Computed values

monoclinic Ca$_{2}$SnI$_{6}$ (space group C2/m, monoclinic) by rVV10 => reciprocal of the direction-averaged inverse hole effective mass 0.876 mₑ, G$_{VRH}$ 7.48 GPa, Hill Young's modulus E$_{H}$ 19.46 GPa, Hill-averaged Poisson ratio 0.301
tetragonal LiAgAlGaS$_{4}$ (space group I$\bar{4}$, tetragonal) by DFT-r2SCAN (remark: doubtful) => reciprocal of the direction-averaged inverse hole effective mass 1.265 mₑ